DFT results

- langasite NbFe3Ba3Si2O14: r²SCAN+U shear modulus 39 GPa, Young's modulus 103 GPa
- rhombohedral ZrSc6N7 (space group R-3m): r2SCAN shear modulus 170 GPa, Young's modulus 406 GPa
- orthorhombic AuSbSe (space group Pca21): r²SCAN+D4 shear modulus 15 GPa, Young's modulus 40 GPa
- rhombohedral InCd4Cu4Pd (space group R3m): r2SCAN shear modulus 30 GPa, Young's modulus 82 GPa
- cubic AlBe3Rh4 (space group Im-3m): r2SCAN shear modulus 121 GPa, Young's modulus 306 GPa
- CuGaGe2P4 (space group I-4): r²SCAN+rVV10 shear modulus 60 GPa, Young's modulus 149 GPa
- orthorhombic TiPbRa2O6 (space group Amm2): r2SCAN shear modulus 67 GPa, Young's modulus 166 GPa
- rhombohedral TaFeBiNaO6 (space group R3): r²SCAN+U shear modulus 64 GPa, Young's modulus 165 GPa
- monoclinic Al5InSb6 (space group Cm): r²SCAN+rVV10 shear modulus 28 GPa, Young's modulus 70 GPa
- orthorhombic Cs4TeI2 (space group Cmmm): r2SCAN shear modulus 3 GPa, Young's modulus 7 GPa
- monoclinic Y2Ca2LiAsS4 (space group C2/m): r²SCAN+rVV10 shear modulus 42 GPa, Young's modulus 102 GPa
- beta-Mo2N: r2SCAN shear modulus 92 GPa, Young's modulus 252 GPa; vs experiment: Mo2N (fcc, Fm-3m): Young's modulus 401 GPa (film, nanoindentation)
- cubic Mo6Ba4O19 (space group I23): r2SCAN shear modulus 48 GPa, Young's modulus 127 GPa
- tetragonal ZnSb2 (space group I-42d): r²SCAN+rVV10 shear modulus 19 GPa, Young's modulus 50 GPa
- monoclinic CuLaTeSe (space group P21/c): r²SCAN+rVV10 shear modulus 32 GPa, Young's modulus 82 GPa
- hexagonal V4ZnN3 (space group P-6m2): r2SCAN shear modulus 158 GPa, Young's modulus 387 GPa
- monoclinic WZn2O4 (space group C2/c): r²SCAN+U shear modulus 45 GPa, Young's modulus 117 GPa
- orthorhombic IrTa (space group Cmcm): r2SCAN shear modulus 104 GPa, Young's modulus 276 GPa
- Ag2In2Te3Se (space group C2): r²SCAN+rVV10 shear modulus 13 GPa, Young's modulus 37 GPa
- Mn5Fe2 (space group C2/c): r2SCAN shear modulus 39 GPa, Young's modulus 103 GPa
- monoclinic BiLiTe2O8 (space group C2/c): r2SCAN shear modulus 65 GPa, Young's modulus 156 GPa
- Ac2MnO4 (space group P42/ncm): r²SCAN+U shear modulus 47 GPa, Young's modulus 125 GPa
- triclinic NiFe3P10S2 (space group P-1): PBEsol shear modulus 116 GPa, Young's modulus 278 GPa
- tetragonal Ba2GeP4 (space group I-42d): r2SCAN shear modulus 28 GPa, Young's modulus 70 GPa